Within r²SCAN, Sr(BF4)2 (space group C2/m, #12) is found to have an electron density of states mass of 0.75 m_e, an effective density of conduction states at 300 K of 1.6e+19 per cm³, a distance to the next conduction band of 0.99 eV, a hole mass of 9.8 m_e, a hole density of states mass of 16 m_e and an effective density of valence states at 300 K of 1.6e+21 per cm³.